monoclinic Au2Li2SeS in C2/m, No. 12, ε_biax = +1% in the (010) plane, all other strains zero
functional: PBEsol+D3(BJ)
calculated minimum direct band gap: 1.582 eV